First-principles data

Within hybrid DFT (HSE06), LaIr₄Ge₆ (I-42m) is found to have a D(E) averaged from about 0.4 eV below to about 0.4 eV above E_F of 0.220 states/eV per atom.

Within optB86b-vdW, the (010) surface of PtPd5 (C2/m) (4.1 Å film) is found to have an E_vac − E_F of 4.96 eV.

Within hybrid DFT (HSE06), Ga_Hg in ordered Mg₀.₇₅Hg₀.₂₅Te (P-43m) (1 out of 4) is found to have a calculated width of the largest electronic gap close to E_F of 1.346 eV, a net magnetic moment of the simulation cell (spin only) of 1 μB and a max. atomic spin moment m_s of 0.157 μB.

Within DFT (PBEsol), Pt₂AgB (P2₁/m) (remark: doubtful: it relaxed to a cell whose proportions differ from the given one's by over 8%) is found to have a bulk modulus B_0 of 203 GPa.